DFT results

With DFT-PBEsol, we obtain for Ru [Fm-3m] (shear plane (111), shear direction [1-10], remaining stresses zero) (remark: past the first instability in r2SCAN) a shear component of the Cauchy stress at an imposed shear strain of 10.5% of 17.1 GPa, a shear component of the Cauchy stress at an imposed shear strain of 14% of 22.0 GPa, a shear component of the Cauchy stress at an imposed shear strain of 17.5% of 25.6 GPa, a shear component of the Cauchy stress at an imposed shear strain of 21% of 27.4 GPa and a shear component of the Cauchy stress at an imposed shear strain of 24.5% of 26.4 GPa.

Calculations on InAs [F-43m] (shear plane (110), shear direction [1-10], remaining stresses zero) with DFT-r2SCAN yield a shear component of the Cauchy stress at an imposed shear strain of 1.4% of 0.26 GPa, a shear component of the Cauchy stress at an imposed shear strain of 3.5% of 0.65 GPa, a shear component of the Cauchy stress at an imposed shear strain of 7% of 1.28 GPa, a shear component of the Cauchy stress at an imposed shear strain of 10.5% of 1.87 GPa, a shear component of the Cauchy stress at an imposed shear strain of 14% of 2.41 GPa and a shear component of the Cauchy stress at an imposed shear strain of 17.5% of 2.88 GPa.

With DFT-PBEsol, we obtain for NbN [Fm-3m] (in shear on (111) along [-1-12], other stresses relaxed) (remark: in r2SCAN the structure is unstable, or nearly so, even before it's strained) a shear component of the Cauchy stress at an imposed shear strain of 1.4% of 2.03 GPa, a shear component of the Cauchy stress at an imposed shear strain of 3.5% of 5.46 GPa, a shear component of the Cauchy stress at an imposed shear strain of 7% of 11.5 GPa, a shear component of the Cauchy stress at an imposed shear strain of 10.5% of 16.7 GPa, a shear component of the Cauchy stress at an imposed shear strain of 14% of 20.3 GPa and a shear component of the Cauchy stress at an imposed shear strain of 17.5% of 22.2 GPa.

Calculations on Ge3N4 [P6_3/m] (β-Si3N4 type, pure shear stress on the (0001) plane in the [-12-10] direction) with RPBE yield a shear component of the Cauchy stress at an imposed shear strain of 1.4% of 0.94 GPa, a shear component of the Cauchy stress at an imposed shear strain of 3.5% of 2.31 GPa, a shear component of the Cauchy stress at an imposed shear strain of 7% of 4.57 GPa, a shear component of the Cauchy stress at an imposed shear strain of 10.5% of 6.73 GPa, a shear component of the Cauchy stress at an imposed shear strain of 14% of 8.79 GPa and a shear component of the Cauchy stress at an imposed shear strain of 17.5% of 10.8 GPa.